First-principles data

r²SCAN predicts that Sc<sub>3</sub>ZnC (Pm-3m, #221) (remark: metallic, and in good metals electrons carry most of the heat) has a bulk-to-shear modulus ratio of 1.34, a longitudinal wave velocity of 7.15 km/s, a shear-wave speed c<sub>s</sub> of 4.37 km/s, a mean acoustic wave velocity of 4.82 km/s, a Debye temperature θ<sub>D</sub> of 547 K and an amorphous limit of the lattice thermal conductivity of 1.3 W m-1 K-1. r²SCAN gives Y<sub>2</sub>Fe<sub>3</sub>B<sub>6</sub> (Cmmm, #65) a density of states at the Fermi level of 0.30 per eV per atom. r²SCAN gives K<sub>6</sub>P<sub>6</sub>O<sub>18</sub>·3H<sub>2</sub>O (P2<sub>1</sub>/m, #11) a number of electrons in occupied 2p states per O atom of 5.0 and an occupied O 2p band centre relative to the VBM of -2.70 eV. r2SCAN+rVV10 predicts that C<sub>17</sub>H<sub>13</sub>ClO<sub>2</sub> (P2<sub>1</sub>, #4) has a conduction-band effective mass of 3.80 m₀.